DFT results

| compound | space group | case | functional | remark | result |
|---|---|---|---|---|---|
| P_Si–H complex near the interface between SiO2 and the polar faces of 4H-SiC | - | d = 0.8 Å into 4H-SiC, interface 1: SiO2/Si-face 4H-SiC(0001) | r²SCAN | one site in one model; not checked against measurements | hydrogen binding energy (> 0 if bound) relative to the interstitial 7.0 Å within 4H-SiC, E_F at the VBM of 4H-SiC 1.65 eV; binding energy (bound if positive) versus interstitial H at a depth of 7.0 Å in 4H-SiC, Fermi energy at mid-gap of 4H-SiC 2.54 eV |
| periclase (MgO) | - | (Ti(Mg)–Na(Mg)) defect complex, charge 0, spin 1/2, about Cs symmetry, nucleus: Ti with 6 O at 1.98 to 2.12 Å, part of the defect and with the most spin | HSE | - | local spin population from Voronoi analysis 0.889 electrons; atomic s spin population ρ_s (PAW sphere) 0.006 electrons; p-orbital spin population in the atom's PAW sphere 0.007 electrons; d contribution to the site's PAW-sphere spin magnetisation 0.862 electrons |
| quartz (SiO2) | P3_221, no. 154 | point defect Sc(Si) | r2SCAN with HSE06 band edges | a further charge may be stable; this method missed its lab check | highest thermodynamically stable charge state 3 e; lowest thermodynamically stable charge state -1 e |
| an extra Fe atom in hydrogenated amorphous silicon carbonitride (SiCN:H) with 39% H | - | charge +1, Fermi level at mid-gap, mean over cells' lowest sites | r²SCAN | not checked against measurements; the glass is a bond-switching model; the glass settled further in some cells | incorporation energy with respect to bulk Fe 2.81 eV; E_sol (ref. free Fe atom) -1.81 eV |